First-principles data

compound, case, theory, remark, Ead (negative = bound) [eV], shift in adsorption energy vs. the clean surface (positive if weaker) [eV]
RhCl(PF3)2 adsorbed on Rh(211) precovered with 5.6 Cl per nm², 1.78 nm² cell, r²SCAN+rVV10//rev-vdW-DF2, the same calculation in rev-vdW-DF2 missed its lab check on clean surfaces; a bond is so stretched that an adsorbate may be little more than its pieces; an adsorbed state may be short-lived; it may split as it lands; the slab's lower magnetic state isn't used, -3.50, 1.31